PET-OMAD-S (machine-learned potential) predicts that Sn2Mg2Sr (space group No. 129) has a volume of 27 Å³ per atom.

PET-OMat-S (machine-learned potential) predicts that In3Au3S3TeSe2 (space group No. 8) has a volume of 29 Å³ per atom.

optPBE-vdW predicts that HfZr2SeSTe4 (space group Cm) has a volume of 30 Å³ per atom.

r²SCAN+rVV10 predicts that FeNbGe (space group No. 62) has a volume of 14 Å³ per atom.